{"compound": "Ru(0001)-(2×2) with 0.25 ML of O in hcp sites", "system": "surface Ru atom (bonded to 9 Ru, and to Cl of the adsorbate; 1.2 Å below the adsorbate-free surface's top heavy atom; one of 2 alike) beside intact adsorbed InCl3, coverage 0.99 per nm²", "method": "PBEsol ΔSCF on r2SCAN+rVV10 geometries", "remark": "its lab check passed, but had no case like this; partly dissociated, with a bond stretched by over 18%; at best metastable, as a reacted form is lower", "core-level Ru 3d5/2 binding energy (from the Fermi level, calibrated to one measured line) [eV]": 279.75, "core-level Ru 3d5/2 binding-energy shift (relative to the substrate's own line) [eV]": -0.24}
{"compound": "clean (110) surface of RuAl", "system": "surface Ru atom (bonded to H, 6 Al and 4 Ru, and to C and Hf of the adsorbate; 0.2 Å above the adsorbate-free surface's top heavy atom) beside reacted HfCp(NMe2)3 (split into C11H22HfN3 (on Al and Ru) and H (on Ru)), coverage 1.00 per nm²", "method": "RPBE ΔSCF on r2SCAN+rVV10 geometries", "remark": "its lab check passed, but had no case like this; its calibration, in a metal, may not carry over; other products may be lower", "core-level Ru 3d5/2 binding energy (from the Fermi level, calibrated to one measured line) [eV]": 279.39}
{"compound": "bare W(110) slab", "system": "Ru atom (in C8H10O2Ru; bonded to 6 C, and to W of the surface) of the adsorbed product of the step Ru(dmbd)(CO)3 → Ru(dmbd)(CO)2* + CO* (dmbd = 2,3-dimethylbutadiene), coverage 0.88 per nm²", "method": "RPBE ΔSCF on r2SCAN+rVV10 geometries", "remark": "its lab check passed, but had no case like this; its calibration, in a metal, may not carry over; the product may have lower forms; less sure for a transition metal in a compound", "core-level Ru 3d5/2 binding energy (from the Fermi level, calibrated to one measured line) [eV]": 279.93}
{"compound": "bare Mo(110) slab", "system": "Ru atom (bonded to 7 C, and to 3 Mo of the surface) of intact adsorbed (benzene)(1,3-cyclohexadiene)ruthenium, coverage 0.89 per nm²", "method": "RPBE ΔSCF on r2SCAN+rVV10 geometries", "remark": "its lab check passed, but had no case like this; partly dissociated, with a bond stretched by over 18%; its calibration, in a metal, may not carry over; less sure for a transition metal in a compound", "core-level Ru 3d5/2 binding energy (from the Fermi level, calibrated to one measured line) [eV]": 280.29}